First-principles data

compound & symmetry & case & theory & remark & result & measured \\
\hline
Hf1 Mn6 Sn6(10-11) surface & P6/mmm, no. 191 & 8.2 Å thick layer & PET-OMat-S (machine-learned potential) & - & E_surf 1.01 J/m2 & - \\
TaCuGe & Pnma & (001) surface, 11.1 Å film & HSE06 & - & calculated E_g 0.00 eV & - \\
P1 S3 Zn1 & P-1, no. 2 & - & HISS & - & calculated min. direct gap 4.531 eV & - \\
Hf2 N2 Ti1 & C2/m, no. 12 & point defect S_N (next to 5 Hf and 1 Ti), substitution level 1/12 & optPBE-vdW & - & density of states N(E) averaged over approximately E_F ± 0.4 eV 0.458 states/eV per atom & - \\
Ti4Cu2O & Fd-3m & H substituting for O, 1 in 4 & PBEsol & - & ΔE_sub 5.57 eV & - \\
Rh1 Ta2 Zr2(110) surface & I4/mmm, no. 139 & 7.0 Å thick layer & BEEF-vdW & - & density of states N(E) averaged over approximately E_F ± 0.2 eV 1.190 states/eV per atom & - \\
Au1 Pt5(110) surface & P4/mmm, no. 123 & 7.9 Å thick layer & r2SCAN+SOC & - & density of states N(E) averaged over approximately E_F ± 0.2 eV 1.249 states/eV per atom & - \\
Al3 Cu1 Mo2 & P63/mmc, no. 194 & - & LDA & - & density of states N(E) averaged over approximately E_F ± 0.4 eV 0.489 states/eV per atom & - \\
Au1 Cu2 Ga1 Sc4 & R-3m, no. 166 & - & r2SCAN+SOC & - & density of states N(E) averaged over approximately E_F ± 0.4 eV 0.646 states/eV per atom & - \\
Au1 Ba1 Sn1 & P-6m2, no. 187 & - & r²SCAN & doubtful: it relaxed to a cell whose proportions differ from the given one's by over 8% & cell volume per atom 31.6 Å³ per atom & - \\
Mo3 Nb1 Se8 & P-6m2, no. 187 & point defect Vac_Mo^{0} (site 1 of 2), 36-atom cell, μ_i = μ_i(pure element) & rev-vdW-DF2 & - & formation energy 5.26 eV & - \\
Al2 In2 N3 Sb1 & Pm, no. 6 & - & r2SCAN+D3(BJ) & - & density of states N(E) averaged over approximately E_F ± 0.4 eV 0.130 states/eV per atom & - \\
CoIrPd6Zn8 & I4/mmm & - & MACE-MPA-0 (machine-learned potential) & doubtful: it relaxed to a cell whose proportions differ from the given one's by over 8% & formation energy -0.44 eV atom⁻¹ & - \\
Bi1 Ga2 Ge1(110) surface & I-42d, no. 122 & 10.6 Å thick layer & PBEsol & - & work function Φ 4.34 eV & - \\
HfTiSiGe & P21/m & (010) surface, 5.5 Å film & r²SCAN & - & density of states N(E) averaged over approximately E_F ± 0.2 eV 0.331 states/eV per atom & - \\
La5 Sn1 Zn2 & I4/mcm, no. 140 & point defect Vac_La^{0} (14-fold site), calculated in a cell of 32 atoms & HSEsol & - & density of states N(E) averaged over approximately E_F ± 0.4 eV 0.957 states/eV per atom & - \\
Ca4Cu & P-421c & - & PBEsol & - & density of states N(E) averaged over approximately E_F ± 0.4 eV 0.979 states/eV per atom; Hill shear modulus 8.47 GPa; VRH Young's modulus 22.65 GPa; second-order elastic constant C11 48.12 GPa; second-order elastic constant C12 14.17 GPa; second-order elastic constant C13 10.92 GPa & - \\
Ag2 Ba2 Se5 Th1(010) surface & C2/m, no. 12 & 4.3 Å thick layer & PBEsol & - & E_surf 0.55 J/m2 & - \\
Au1 Sb1 Te1 & C2/c, no. 15 & - & HSE06 & - & formation energy -0.14 eV atom⁻¹ & - \\
ordered Pd2NiSi2.5Ge1.5 & Cm, no. 8 & - & r²SCAN & doubtful: the cells may differ in a second way, such as a distortion that only some of them made, so their differences needn't come from the stated change & enthalpy of mixing ΔH_mix from the R-3m end members Pd2NiGe4 and Pd2NiSi4 16.92 meV per atom & - \\
Hg3 S3 Se1 Te2 Zn3 & Cm, no. 8 & - & PET-OMat-S (machine-learned potential) & - & formation energy -0.36 eV atom⁻¹ & - \\
Cl3 Gd2 & C2/m, no. 12 & - & MGGAC & - & maximum local spin moment 6.826 μ_B & Cl3 Gd2 (phase not stated): ordered moment 5.5 μB (single crystal, for Gd, Gd1 site (octahedra bases), not saturated at 14.5 K, neutron diffraction) \\
Ni3 V2 & Cmcm, no. 63 & - & PBEsol & - & bulk modulus B_0 218 GPa & - \\
ordered TiTa0.5Nb0.5Al5Hg & Pmm2, no. 25 & closely spaced dopants & r²SCAN & - & density of states N(E) averaged over approximately E_F ± 0.4 eV 0.464 states/eV per atom; defect pairing energy (negative when pairing is favourable) -0.809 eV & - \\